DFT results

211 MAX phase vanadium aluminum carbide, Cu incorporated on the vanadium sublattice, 1 in 16 / DFT (LDA) / density of electronic states g(E) within roughly 0.4 eV on either side of the Fermi level: 0.563 states/eV per atom
Rh$_{5}$Si$_{3}$ (space group Pbam), (010) slab, 15.2 Å film / DFT (r2SCAN) / vacuum work function: 4.32 eV
CoPt$_{3}$ (space group Pm-3m), Mn incorporated on the Co sublattice, 1 in 8 / DFT-PBEsol / substitution energy: -0.86 eV
LiNbO3-type zinc metagermanate (space group R3c) / AM05 / calculated bandgap energy: 1.80 eV
SrAuP (space group P-6m2), (11-20) slab, 6.4 Å film / DFT-PBEsol / vacuum work function: 3.84 eV
Fe$_{3}$Co$_{2}$Ni$_{2}$ (space group R3m), (11-20) slab, 3.7 Å film / DFT (r2SCAN) / vacuum work function: 4.00 eV
Sc$_{2}$CuSe (space group Cmcm), (110) slab, 10.8 Å film / PET-OMAD-S (machine-learned potential) / surface formation energy: 1.28 J/m^2
Hf$_{3}$Ti$_{2}$S$_{4}$Se$_{6}$, neutral Hf-on-Ti antisite (next to 4 S and 2 Se) in a sheet, 30-atom cell, from the pure elements / DFT (r2SCAN) / energy of formation: -0.90 eV
TiNbFe$_{4}$ (space group F-43m), Co incorporated on the Fe sublattice, 1 in 16 / DFT (r2SCAN) (remark: doubtful) / density of electronic states g(E) within roughly 0.4 eV on either side of the Fermi level: 0.957 states/eV per atom / spin polarization around the Fermi energy: -0.56 % / M$_{tot}$ per cell: 28.59 Bohr magnetons / max. atomic spin moment m$_{s}$: 2.488 Bohr magnetons
MnFe$_{6}$Al$_{5}$ (space group Cmmm) / hybrid DFT (HSE06) / calculated bandgap energy: 0.00 eV
HfCrFeAl (space group F-43m), (110) slab, 8.6 Å film / DFT (LDA) / max. atomic spin moment m$_{s}$: 2.953 Bohr magnetons
Fe$_{2}$CoPtB$_{2}$ (space group Fmm2), (110) slab, 3.7 Å film / DFT (r2SCAN) / vacuum work function: 4.58 eV
NaCaLuH$_{6}$ (space group P-6), neutral He interstitial, 27-atom cell / hybrid DFT (HSE06) / calculated maximum bandgap in the neighbourhood of the Fermi energy: 4.247 eV / calculated energy gap between occupied and unoccupied states: 4.247 eV
Hf$_{5}$CuSb$_{3}$ (space group P6$_{3}$/mcm), neutral Hf vacancy defect (7-fold site), 36-atom cell / HISS / density of electronic states g(E) within roughly 0.4 eV on either side of the Fermi level: 0.434 states/eV per atom
YAgZrS$_{4}$ (space group Imma), Se incorporated on the S sublattice (next to 1 Ag, 2 Y and 1 Zr), 1 in 16 / SCAN+rVV10 (remark: doubtful: it includes the strain energy of another functional's geometry) / substitution energy: 0.57 eV
RbAlSbH (space group R3m), (11-20) slab, 17.5 Å film / DFT-PBEsol / surface formation energy: 0.39 J/m^2
Sc$_{4}$Bi$_{4}$Te$_{3}$Se (space group I4mm) / r²SCAN+SOC (remark: doubtful: it includes the strain energy of another functional's geometry) / ΔE$_{mix}$ vs. P4/nmm ScBiTe and P4/nmm ScBiSe: 13.10 meV/atom
ordered AlP$_{0.5}$As$_{0.5}$ (space group Pmn2$_{1}$), (100) slab, 5.9 Å film / DFT-PBEsol / electron affinity: 4.54 eV
ordered Si$_{3.5}$Ge$_{2.5}$C (space group C2), neutral C vacancy defect, 56-atom cell, from the pure elements / DFT-PBEsol / energy of formation: 1.66 eV
HfZr$_{2}$PtSe$_{8}$ (space group P2/m), Te incorporated on the Se sublattice (next to 2 Pt and 1 Zr), 1 in 16 / HSE06+D3(BJ) / calculated maximum bandgap in the neighbourhood of the Fermi energy: 1.097 eV / calculated energy gap between occupied and unoccupied states: 1.097 eV
RbKCu$_{2}$H$_{4}$ (space group F-43m) / DFT (r2SCAN) / average electron effective mass: 0.25 m₀
FeRu$_{4}$CoAl$_{6}$ (space group Amm2) / HSEsol (remark: not the ground state) / total magnetic moment per atom: 0.31 Bohr magnetons per atom
SbSeCl (space group C2/m), 2D form, 4 layers / r²SCAN+D3(BJ)-ATM (remark: doubtful) / average electron effective mass: 0.30 m₀
CdZn$_{4}$Se$_{2}$Te$_{3}$ (space group R3m) / Stillinger-Weber (force field) (remark: without LO-TO splitting) / ω$_{max}$(Γ): 312 1/cm
CsRbTeSe (space group P3m1), neutral Te interstitial, 36-atom cell / DFT-PBEsol / calculated maximum bandgap in the neighbourhood of the Fermi energy: 0.581 eV / calculated energy gap between occupied and unoccupied states: 0.581 eV
Zr$_{2}$Co$_{2}$Al (space group Immm) / r²SCAN+rVV10 / volume: 15.7 Å^3/atom
matlockite-type calcium hydride chloride, Y incorporated on the Ca sublattice, 1 in 8 / HISS / calculated maximum bandgap in the neighbourhood of the Fermi energy: 4.467 eV / calculated energy gap between occupied and unoccupied states: 0.862 eV / M$_{tot}$ per cell: 1 Bohr magnetons / max. atomic spin moment m$_{s}$: 0.262 Bohr magnetons
NbIr (space group P4/mmm), Y substituting for Nb, 1 in 16 / PET-OMAD-S (machine-learned potential) / substitution energy: 0.44 eV
ordered In$_{1.5}$Al$_{0.5}$O$_{3}$ (space group P-6m2), neutral Al-on-In antisite (5-fold site), 30-atom cell / GW (G0W0@r²SCAN) / calculated maximum bandgap in the neighbourhood of the Fermi energy: 2.942 eV / calculated energy gap between occupied and unoccupied states: 2.942 eV
AgCdInSe$_{3}$ (space group Cm), (010) slab, 10.7 Å film / DFT (r2SCAN) / ionization energy: 5.71 eV
La$_{4}$SnSb$_{2}$ (space group I-42d), Ge incorporated on the Sn sublattice, 1 in 4 / TASK / density of electronic states g(E) within roughly 0.4 eV on either side of the Fermi level: 0.821 states/eV per atom
NbCr$_{6}$Sn$_{3}$Ge$_{3}$ (space group P3m1) / DFT (LDA) / calculated bandgap energy: 0.00 eV